With DFT (r2SCAN), we obtain for SrCaMnN3 [No. 9] a total magnetic moment per atom of 0.00 μB per atom. With hybrid DFT (HSE06), we obtain for niter (potassium nitrate) a calculated lowest direct bandgap of 4.96 eV. With r2SCAN+rVV10, we obtain for LiMnP [No. 129] an enthalpy of formation of -0.76 eV per atom. Calculations on CsTl4BrF4 [No. 63] with r2SCAN+rVV10 yield a volume of 25.2 Å3/atom. Calculations on TiReF8 [No. 65] with hybrid DFT (HSE06) yield a calculated band gap Eg of 2.01 eV. Calculations on RbClO4 [Cmcm] with rev-vdW-DF2 yield a calculated band gap Eg of 5.23 eV. Calculations on Li2HgO2 [No. 166] with DFT (r2SCAN) yield a volume of 12.4 Å3/atom. Calculations on ThSiO4 [I41/amd] with hybrid DFT (HSE06) yield a total magnetic moment per atom of 0.00 μB per atom. Calculations on RbTlLuF5 [No. 20] with DFT (PBE) yield a mass density of 6.00 g/cc, a formation energy ΔEcp relative to the most competing phases of 8 meV/atom and an E_coh of 4.75 eV per atom. With hybrid DFT (HSE06), we obtain for palladium diphosphide (PdP2) [No. 15] a calculated band gap Eg of 0.48 eV. With hybrid DFT (HSE06), we obtain for Rb2BaAs2 [No. 194] a calculated lowest direct bandgap of 0.97 eV, a mass density of 3.87 g/cc and a formation energy ΔEcp relative to the most competing phases of -8 meV/atom. Calculations on BaWSiN4 [No. 82] with hybrid DFT (HSE06) yield a total magnetic moment per atom of 0.00 μB per atom. Calculations on Sr2GeTcO6 [P4/mmm] with r2SCAN linear response yield a magnon band width W_mag (linear-response method) of 275 meV, a Weiss constant θ from linear-response Jij of -1222 K and a magnon velocity from linear response of 116.5 km s⁻¹. Calculations on MnFe2Ni4Sb4 [No. 111] with DFT (r2SCAN) yield a calculated band gap Eg of 0.00 eV. Calculations on Th2Pd2Sn [No. 65] with DFT (r2SCAN) yield a total magnetic moment per atom of 0.00 μB per atom. With r2SCAN+rVV10, we obtain for Mg5Si2Te [No. 129] a calculated band gap Eg of 0.75 eV.